Computed values

Task: estimate the Boltzmann equation in PET-MAD, on a structure that the potential relaxed and DFT didn't result for Ag$_2$ZnGeTe$_4$ (space group I-4) (temperature: 300).
Answer: κ$_C$/(κ$_P$ + κ$_C$) at room temperature (phonon BTE, ML potential) 4.26 %, fractional four-phonon scattering rate Γ$_4$/Γ$_{tot}$ of heat-carrying phonons at room temperature from the Boltzmann transport equation (BTE) using an ML interatomic potential 19.6 %, κ-weighted median phonon MFP (MLIP, BTE, 300 K) 78.2 nm, phonon thermal conductivity along a at room temperature from the BTE with MLIP force constants 1.79 W m⁻¹ K⁻¹, κ$_L$ along b at room temperature (BTE, MLIP) 1.79 W m⁻¹ K⁻¹ and c-axis κ$_{lat}$ at room temperature from Boltzmann transport with a machine-learned force field 1.89 W m⁻¹ K⁻¹

Q: What does r²SCAN+U give for Fe$_4$Ti$_2$O$_9$ (space group P1)?
A: The formation energy is -2.3 eV/atom.